First-principles data

Calculations on trigonal Ti12Al6C5N in P-31m, #162 with r2SCAN meta-GGA yield a D(E) averaged from about 0.4 eV below to about 0.4 eV above EF of 0.379 states/eV per atom and a mixing enthalpy with respect to P63/mmc Ti2AlN and P63/mmc Ti2AlC of -5.764 meV/atom.